DFT results

## CuCoTiO4 (No. 74), neutral oxygen vacancy defect (VO) (next to 2 Co, 1 Cu and 1 Ti), 28-atom cell, from the pure elements
DFT (PBE) results
remark: doubtful: it includes the strain energy of another functional's geometry
defect formation enthalpy ΔHf: 3.34 eV

## Li3SrGaTe4 (No. 215), neutral tellurium vacancy defect (VTe), 36-atom cell, from the pure elements
DFT (PBE) results
defect formation enthalpy ΔHf: 1.41 eV

## tungsten, neutral hydrogen interstitial defect (H(i)), 32-atom cell, from the pure elements
DFT (PBEsol) results
defect formation enthalpy ΔHf: 0.78 eV

## elemental silver, neutral lattice vacancy (VAg), 27-atom cell, from the pure elements
DFT (PBEsol) results
defect formation enthalpy ΔHf: 0.87 eV
experimental value: Ag (fcc, Fm-3m): vacancy formation energy = 1.06 eV (quenching)